Computed values

We ran r2SCAN+SOC on a Pb atom occupying an In lattice site (Pb_{In}) (site 2 of 3) in hexagonal Pt3In2 intermetallic (space group No. 194) (1 of 16 replaced) and found that its mean density of states in a window of roughly ±0.4 eV centred on EF is 0.235 states/eV per atom.